DFT results

* Ca6As2Se3(10-1) surface [C2/m, No. 12]: PET-MAD, on structures that it relaxed and DFT didn't (remark: on (10−1), C next to As and Ca, O to Ca) MLIP activation barrier Ea for CO dissociation from the gas phase at MLIP-optimized geometries 1.24 eV, CO dissociation barrier from the adsorbed state, with energies and relaxed structures from a machine-learned interatomic potential 1.81 eV, transition-state energy for CO dissociation (MLIP energies and geometries) 1.24 eV, co-adsorption energy of neighbouring CO fragments from a machine-learning interatomic potential at its own optimised geometries 0.80 eV
* B1 lead(II) sulfide: the study of doping limits (r2SCAN+rVV10, against HSE06's band edges) p-type dopability limit above the valence band edge -0.63 eV, n-type doping limit below the conduction band minimum -0.24 eV
* BeGeN2 [Pna21]: r²SCAN shear modulus G 157 GPa, Young modulus 377 GPa
* Sc4Se3SCl4(010) surface [Pm, No. 6]: r2SCAN+D4 γ_surf 0.7 J m⁻²
* RuNiZr2Si2 [Pmc21, No. 26]: r²SCAN mass per unit volume 7.12 g/cm^3, decomposition energy (negative if stable) 45 meV atom⁻¹, cohesive energy per atom 6.20 eV atom⁻¹, density of states at the Fermi level 0.70 per eV per atom
* In2Ir4SrGe4 [I-42m, No. 121]: r²SCAN net magnetic moment μ 0.0 μB/atom
* Hf2RbN3 [P-3m1, No. 164]: r²SCAN incompressibility 142 GPa
* Nb3CaC4 [R-3m, No. 166]: r²SCAN volume 12 Å^3/atom
* GaY5Te4 [C2/m, No. 12]: r2SCAN+rVV10 mass per unit volume 5.96 g/cm^3, decomposition energy (negative if stable) 8 meV atom⁻¹, cohesive energy per atom 4.94 eV atom⁻¹, density of states at the Fermi level 0.34 per eV per atom
* PtSrO3 [Pbca, No. 61]: r²SCAN mass per unit volume 7.86 g/cm^3, decomposition energy (negative if stable) 12 meV atom⁻¹, cohesive energy per atom 4.91 eV atom⁻¹
* Sc4As3Se [P-3m1]: r²SCAN shear modulus G 61 GPa, Young modulus 149 GPa
* Mo3YO6 [P-1, No. 2]: HSE calculated energy band gap 0.0 eV